Crystal  Space group  Functional  Result
Mn17Si2C4  P21/m  r2SCAN meta-GGA  heat of formation -0.09 eV/atom
Ru₂TiGa  #123  r2SCAN meta-GGA  principal EFG component Vzz at the Ru site -5.08 ×10²¹ V/m²; asymmetry parameter of the electric field gradient at Ru 0.28; Ru NQCC (absolute value) 56.5 MHz; highest-frequency Ru NQR line 16.7 MHz; principal EFG component Vzz at the Ti site -1.02 ×10²¹ V/m²; asymmetry parameter of the electric field gradient at Ti 0.00
LiAc₃Mn₂O₉  #164  r2SCAN+U shifted to the HSE06 gap  static index of refraction (electronic only) 2.26; ε∞ 5.10; refractive index at 589 nm 2.34; long-wavelength Δn 0.009; Δn(589 nm) 0.011; Abbe number 21
Mn₂(HPO₃)F₂  #62  r2SCAN+U  largest magnetic moment from the spin density integrated over an atomic sphere 4.26 μ_B; average spin splitting within 1 eV below the valence band maximum 0.005 eV; mean spin-splitting energy over the first 1 eV of the unoccupied bands 0.010 eV; energy of the lowest competing magnetic order relative to the lowest altermagnetic order 1.2 meV per magnetic atom
NiVTe  #164  r2SCAN+rVV10  Re(ε) at 633 nm 11; imaginary permittivity ε″ at 633 nm 18
Ca₂HgTe₄O₁₀Cl₂  #2  r2SCAN meta-GGA  ⟨q_Bader⟩(Ca) 1.66 e; ⟨q_Bader⟩(Hg) 1.06 e; ⟨q_Bader⟩(Te) 2.33 e; ⟨q_Bader⟩(Cl) -0.68 e; ⟨q_Bader⟩(O) -1.24 e
C3H9Cl3N2Si  P21/c  r2SCAN+rVV10  H–C nearest-neighbor distance 1.09 Å; N–N nearest-neighbor distance 1.43 Å; N–Si nearest-neighbor distance 1.67 Å; Si–Cl nearest-neighbor distance 2.04 Å
Bi₂AuPuO₈  #2  r2SCAN meta-GGA  effective density of states for holes at room temperature 7.3e+19 per cm³; VB1–VB2 splitting in the spin channel of the VBM 0.45 eV; ΔE to VB top of opposite spin 0.04 eV
FeCo₃  #123  r2SCAN meta-GGA  g(EF) 0.62 per eV per atom
BiMo₂S₂  #11  r2SCAN meta-GGA  absorptive part of the interband relative permittivity at 3 eV 18; absorptive part of the interband relative permittivity at 5 eV 9.6
CsAcMnS₄  #11  r2SCAN+rVV10  convex hull distance ΔE_hull 96 meV atom⁻¹; energy of cohesion 4.46 eV/atom; mass per unit volume 4.43 g/cm^3; E_form (SOC) -1.549 eV/atom
TaPd₂Au  #47  r2SCAN meta-GGA  g(EF) 0.53 per eV per atom
Ni6SnSb  P4/mmm  r2SCAN meta-GGA  incompressibility 188 GPa
K₂Cu₅(OH)₄Cl₈·2H₂O  #7  r2SCAN meta-GGA  stiffness coefficient c44 9.1 GPa; stiffness coefficient c55 10.7 GPa; stiffness coefficient c66 9.2 GPa; stiffness coefficient c15 -0.5 GPa; stiffness coefficient c25 0.5 GPa; stiffness coefficient c35 0.0 GPa
AgIn₂Sn  #164  r2SCAN meta-GGA  Re(ε) at 633 nm -26; imaginary permittivity ε″ at 633 nm 15
CsNdZnTe₃  #63  r2SCAN+rVV10  principal EFG component Vzz at the Cs site 2.46 ×10²¹ V/m²; asymmetry parameter of the electric field gradient at Cs 0.66; Cs NQCC (absolute value) 0.204 MHz; highest-frequency Cs NQR line 0.042 MHz; principal EFG component Vzz at the Zn site -3.02 ×10²¹ V/m²; asymmetry parameter of the electric field gradient at Zn 0.47
MgTi4InC2  P-6m2  r2SCAN meta-GGA  mass per unit volume 4.82 g/cm^3
Sr₂PdPtN₂  #47  r2SCAN meta-GGA  strontium 4d density of states at the Fermi energy per eV per strontium atom 0.16; palladium 4d density of states at the Fermi energy per eV per palladium atom 0.56; platinum 5d density of states at the Fermi energy per eV per platinum atom 0.32; nitrogen 2p density of states at the Fermi energy per eV per nitrogen atom 0.45
Ba3Ce2(CO3)5F2  C2/m  r2SCAN+U  VB1–VB2 splitting in the spin channel of the VBM 0.00 eV; ΔE to VB top of opposite spin 1.75 eV
AcPaMo₂O₈  #82  r2SCAN+U shifted to the HSE06 gap  calculated excess of the optical onset over the energy gap 0.13 eV; direct-transition absorption onset at α = 10 × 10⁴ cm⁻¹ 2.11 eV; α at 589 nm (direct transitions only) 9.6 per μm; ideal solar cell efficiency for a 0.5 μm thick absorber with direct absorption only 20.1 %
La₂Ga₃Ge₄  #64  r2SCAN meta-GGA  Ga–Ge nearest-neighbor distance 2.52 Å; La–Ge nearest-neighbor distance 3.15 Å
Tl₂ZrF₆  #136  r2SCAN meta-GGA  number of 6s electrons per thallium atom in filled states 1.9; VBM-referenced center of mass of the occupied Tl 6s partial DOS -1.71 eV; number of 6p electrons per thallium atom in filled states 0.3; VBM-referenced center of mass of the occupied Tl 6p partial DOS -3.12 eV; number of 4d electrons per zirconium atom in filled states 1.5; VBM-referenced center of mass of the occupied Zr 4d partial DOS -3.78 eV
AlZrSbO₆  #102  r2SCAN shifted to the HSE06 gap  ordinary-ray index of refraction at a wavelength of 589 nm 1.93; refractive index nc at 589 nm 2.04
LaPdSb  #194  r2SCAN+rVV10  Pd–Sb nearest-neighbor distance 2.66 Å; La–Pd nearest-neighbor distance 3.36 Å